Calculated properties

TiTaC [No. 160] by GGA-PBEsol (remark: without LO-TO splitting) → highest optical phonon frequency at Γ 691 cm⁻¹